First-principles data

According to r²SCAN, a (211) slab of tetragonal Si1 Zr3 (P4₂/n) has a surface energy of 2.0 J/m².
At the r2SCAN+rVV10 level, Zr3Tc2Ag (P4/mmm) shows a formation energy of -0.3 eV per atom.
Experiment gives LuPO4 (I41/amd) a density of 6.53 g/cm³. According to r²SCAN, zircon-type LuPO4 (I41/amd) has a density of 6.52 g/cm³, an energy above competing phases of -177 meV/atom and a cohesive energy of 6.44 eV/atom.
According to HSE06, BaCaTi2O6 (P4/mmm) has a theoretical least direct gap of 3.58 eV, a density of 5.12 g/cm³ and an energy above competing phases of 35 meV/atom.